Computed values

Within DFT-r2SCAN, a neutral Hf-on-Ni antisite in HfRhNiSn [F-43m] (32-atom cell, from the pure elements) is found to have an E_form of 1.15 eV.
Within DFT-r2SCAN, a (001) slab of cubic MoNaF₆ [#225] (t_film = 12.5 Å) (remark: doubtful: the run may have ended in a false, metastable or unconverged electronic or spin state) is found to have a theoretical Eg of 0.00 eV.
The point defect Sn_{Mo} in β-MoB₂ (substitution level 1/8) was studied in DFT-r2SCAN, where its substitution energy equals 5.36 eV.
orthorhombic CuPtLa₂Ge₄ [#38] was studied in DFT-PBEsol, where its density of electronic states g(E) within roughly 0.2 eV on either side of the Fermi level equals 0.361 states/eV per atom, its polycrystalline shear modulus in the Voigt-Reuss-Hill approximation equals 49.24 GPa, its isotropic Young's modulus in the Voigt–Reuss–Hill (VRH) scheme equals 126.8 GPa, its ν_VRH equals 0.288, its longitudinal acoustic velocity (polycrystalline average) equals 4.403 km s⁻¹ and its vt (polycrystal) equals 2.402 km s⁻¹.